crystal & case & functional & remark & result \\
\hline
gaseous TeOCl⁺ & singlet, cation of: chlorooxotellurium & ωB97X-D3(BJ) & - & Te–O distance 1.742 Å; Te–Cl distance 2.226 Å; θ_Cl-Te-O 104 ° \\
bare (110) face of tungsten & ZrCl4 adsorbed, 1.13 nm² supercell & RPBE//r2SCAN+rVV10 & not checked against measurements; the adsorbed molecule has a nearly broken bond & molecular adsorption energy (negative if bound) -1.08 eV \\
CO2 on a distorted clean cubic TaN(100) surface & associative (non-dissociative) adsorption at 0.65 nm⁻² & r2SCAN+rVV10 & this method missed its lab check; the thin slab distorts; the surface is metastable, as it has a lower form; a bond of the surface opens & adsorbate binding energy Eb (more negative = stronger binding) -2.25 eV \\
the gas-phase dissociative electron attachment e⁻ + MgH(iPr) → MgH + iPr⁻ & - & ωB97M-V//ωB97X-D3(BJ) & not checked against measurements & Eth (thermochemical, 0 K) 2.51 eV \\
hydrogen interstitial defect in amorphous In-Ga-Zn oxide of metal composition In:Ga:Zn = 3:1:1 & average of all samples & HSE06 (relaxed in HSE06) & a learned potential made the glass; not checked against measurements; the RPA puts such levels lower in energy; some of its traps are shallow in r2SCAN, and may ionise in a larger cell & +1/-1 transition level depth below the conduction band edge, from the global-minimum site of each charge state -0.71 eV \\
rearranged form of bare monoclinic HfO2(001) & recoil ejection of O from the surface, one trajectory with 10.43 eV imparted along the outward normal to the topmost atom, O, held to the surface by 2 O-Hf bonds, 1.06 nm² surface cell at 0 K & r2SCAN molecular dynamics & - & ΔE_pot(t = 4.94 fs) 1.87 eV; ΔE_pot(t = 10.77 fs) 5.14 eV; ΔE_pot(t = 17.06 fs) 7.15 eV; ΔE_pot(t = 26.51 fs) 8.22 eV; ΔE_pot(t = 38.19 fs) 8.90 eV; ΔE_pot(t = 52.41 fs) 9.35 eV \\
layered hexagonal (held flat) GaN with Ca on 6.25% of the cation sites and compensating vacancies on 2.08% of the N sites & stress-free, one quasi-random Ga45Ca3N47 cell & r2SCAN+rVV10 & - & mean qB(Ga) 1.68 e; mean qB(Ca) 1.43 e; mean qB(N) -1.70 e \\
diamond cubic Si & boron interstitial (B_i), q = +1, no scattering by free electrons or holes & r2SCAN + T-matrix and Boltzmann transport & this method missed its lab check on dopants that give free carriers & lattice contribution to the thermal conductivity at room temperature with 1 × 10¹⁷ defects per cm³ 165 W/m·K; phonon heat conductivity for 1 × 10¹⁸ defects per cubic centimetre at room temperature 163 W/m·K; κL at room temperature with 1 × 10¹⁹ defects/cm³ 153 W/m·K; kph (300 K, defect conc. 1e20 cm⁻³) 114 W/m·K; lattice part of the thermal conductivity at room temperature with 1 × 10²¹ defects per cm³ 66.6 W/m·K \\